Calculated properties

* orthorhombic radium scandium selenide RaSc2Se4 (Pnma): HSE06 hybrid DFT calculated direct band gap 1.83 eV